{"formula": "Pt6MgAl", "sg": "Fm-3m", "xc": "LAK", "electronic density of states near the Fermi level (within about 0.4 eV) [states/eV per atom]": 0.672, "excess enthalpy over a mechanical mixture of I4/mcm Pt3Al and I4/mcm Pt3Mg [meV atom⁻¹]": 14.47}
{"formula": "cubic Fe1 Mn3", "sg": "Pm-3m, No. 221", "xc": "DFT (PBEsol)", "electronic density of states near the Fermi level (within about 0.4 eV) [states/eV per atom]": 1.472}
{"formula": "cubic Pd1 Sn2", "sg": "Fm-3m, No. 225", "xc": "hybrid DFT (HSE06)", "remark": "doubtful", "electronic density of states near the Fermi level (within about 0.4 eV) [states/eV per atom]": 0.283}
{"formula": "monoclinic Ge3 S2 Se6 Sn1", "sg": "Pm, No. 6", "xc": "rVV10", "electronic density of states near the Fermi level (within about 0.4 eV) [states/eV per atom]": 0.412, "excess enthalpy over a mechanical mixture of Pmn21 Sn2SSe3 and Pmn21 Ge2SSe3 [meV atom⁻¹]": 17.36}